Computed values

Q: What does LAK on r2SCAN geometries give for an O atom (neighbours Ga at 1.89 Å (which has 4 O), In at 2.10 Å (5 O), In at 2.11 Å (4 O); 3.02 Å from the defect) at an O vacancy (charge +1; the missing O was bonded to 1 In and 2 Ga; nearest metals In at 1.8 Å, Ga at 1.8 Å, Ga at 2.8 Å, Ga at 3.2 Å and Zn at 3.6 Å) in InGaZnO4 (amorphous, low density, 4.75 g/cm³) (remark: not checked against measurements; a learned potential made the glass; this form is never the stable one in HSE06)?
A: The one-third of the trace of the ¹⁷O hyperfine tensor is -82.0 MHz, the smallest-magnitude principal value of the ¹⁷O hyperfine tensor is -71.0 MHz, the intermediate-magnitude principal component of the oxygen-17 hyperfine interaction is -72.0 MHz and the principal ¹⁷O hyperfine coupling constant of largest magnitude is -101 MHz.

Q: What does r2SCAN+rVV10 give for lone Mn adatom on a suspended h-BN sheet, one layer thick, with one SW defect (relaxed adsorption geometry, approach from above) (remark: the atom heals the defect)?
A: The Mn Bader charge is 0.50 e, the Hirshfeld spin population of Mn, N↑ − N↓ is 5.17 Bohr magnetons, the net spin moment is 5 Bohr magnetons, the d_min(Mn–B) is 2.20 Å and the d_min(Mn–N) is 2.25 Å.